Calculated properties

GaPbF7 (space group P21/c, no. 14); HSE; calculated energy band gap: 3.5 eV
ZnNaKB2O5 (space group P-1, no. 2); HSE; calculated energy band gap: 5.7 eV
Os2SiS3 (space group P-1, no. 2); r²SCAN+rVV10; calculated energy band gap: 0.1 eV
Mg2ScSbN4 (space group P2/c); HSE; calculated energy band gap: 3.4 eV